First-principles data

Ge(110), with one H on each top Ge atom, etch step (*Ge)(*GeH)2GeH + H2(g) → (*GeH)2GeH2 + *GeH (H2 breaking the Ge-Ge back bond), 1.36 nm² cell / r²SCAN+rVV10 / length of the new Ge-H bond in the product (shorter of two) 1.53 Å / length of the new Ge-H bond in the product (longer of two) 1.54 Å